crystal	space group	method	remark	mixing energy relative to Nb2CSe2 and Ta2CSe2 in the R-3m structure [meV per atom]
TaNb3C2Se4	Cm	r2SCAN+D3(BJ)+SOC	doubtful: it includes the strain energy of another functional's geometry	-2.356